First-principles data

Formula  Space group  Case  Theory  Remark  Result
an adlayer of AlF on Al/Ni-terminated NiAl(110)  -  0.94 nm² cell  optB88-vdW//rev-vdW-DF2  not checked against measurements; the surface itself rearranges  average adsorption energy per adsorbate at a coverage of 12.8 nm⁻² (negative if bound) -2.09 eV
0.25 ML O(hcp)/Ru(0001)-(2×2)  -  Cl atom (bonded to Si) of intact adsorbed SiCl2, coverage 0.99 per nm²  RPBE ΔSCF on r2SCAN+rVV10 geometries  not checked against measurements; a bond of the surface opens  BE(Cl 2p3/2) + Φ(adsorbate-free surface) − BE(Cl 2p3/2, Cl bonded to Si in SiCl2 gas) -2.03 eV
the gas-phase ion-pair formation e⁻ + CoF2(NH2) → CoF(NH2)⁺ + F⁻ + e⁻  -  -  r2SCAN-D4//ωB97X-D3(BJ)  not checked against measurements; a ground state's spin is unsure  0 K thermochemical limit for the reaction 9.65 eV
CH2CC* dissociation into CH2* and C2* on Mo(111)  -  -  optB88-vdW//rev-vdW-DF2  not checked against measurements  energy change of the surface reaction, each species adsorbed on its own -0.04 eV
In2O3 (amorphous)  -  In atom (bonded to 5 O at 2.05 to 2.20 Å), defect-free, quenched sample 3  r2SCAN with semicore states  such values missed their lab check, which had only other elements; a learned potential made the glass  ¹¹⁵In quadrupolar coupling constant C_Q -203 MHz
Ta2N  P-31m  O migration by the interstitial mechanism, in the fastest direction, within the (001) plane, under 1 bar of O2, as if the solution stayed dilute and no compound formed  r2SCAN + harmonic transition-state theory  not checked against measurements; beyond the dilute limit, so only a formal value  log₁₀[Φ/(atoms m⁻¹ s⁻¹)] at 100 °C 24.1; log₁₀[Φ/(atoms m⁻¹ s⁻¹)] at 400 °C 21.1; log₁₀[Φ/(atoms m⁻¹ s⁻¹)] at 800 °C 19.7
interstitial C at the coincidence interface of B20 CoSi(001) with Ru(0001)  -  one solute atom per 0.96 nm², matched at 5:15 surface cells, rotated by 11.6°, Ru strained by 2.5% and -1.4%  PBEsol  not checked against measurements; an idealized interface, with no sites tried inside the Ru; the interface was relaxed in a higher electronic state  lowest segregation energy relative to an interstitial site in bulk CoSi (negative = favored) -3.46 eV
HNEt2 adsorbed on hydroxylated anatase TiO2(001), with 4.7 terminal OH per nm²  -  coverage 0.78 per nm², intact  r2SCAN+rVV10  the real surface's reconstruction is left out; at best metastable, as a reacted form is lower in r2SCAN+rVV10  slab deformation energy 0.58 eV; ΔE_def of the adsorbate 0.16 eV; interaction energy of adsorbate and substrate frozen in their adsorbed geometries -1.91 eV; nonlocal dispersion contribution to the adsorption energy -0.45 eV